Calculated properties

Sr3CaS2Cl4 (Pm, no. 6)
functional: rVV10
V/N: 28.6 Å³ per atom

HfNb3Pt4Ge4 (Pm)
functional: PBEsol
V/N: 15.9 Å³ per atom